{"compound": "monoclinic hafnium oxide", "system": "silicon-tin pair (Si_Hf–Sn_Hf), charge +1, spin 1/2, about C1 symmetry, nucleus: Hf with 7 O at 2.02 to 2.28 Å, 2.15 Å from the atom with the most spin", "method": "HSE06 hybrid DFT", "remark": "the isotropic part lacks core polarization", "A_iso(¹⁷⁷Hf) [MHz]": -12.1, "axial part (A∥ − A_iso)/2 of the ¹⁷⁷Hf hyperfine tensor [MHz]": 1.09}